r2SCAN+rVV10 predicts that titanium cluster (n = 3) on a monolayer MoTe2 support (energetically preferred flat adsorption geometry) has a shortest intracluster Ti–Ti distance of 2.64 angstrom, a closest contact with a surface Te atom of 2.58 angstrom, a Bader charge transfer from the cluster to the support (positive when the cluster loses electrons) of 2.09 e, a Σm_Hirshfeld over the cluster atoms (spin only) of 0.0 Bohr magnetons and an E_adh (vs. isolated cluster at its as-adsorbed geometry, positive if bound) of 4.60 eV.